Within DFT (PBEsol), Nb substituting for Zr in HfZrTi2Si8 in Pmm2 (1 in 4) is found to have a D(E) averaged from about 0.4 eV below to about 0.4 eV above EF of 0.293 states/eV per atom.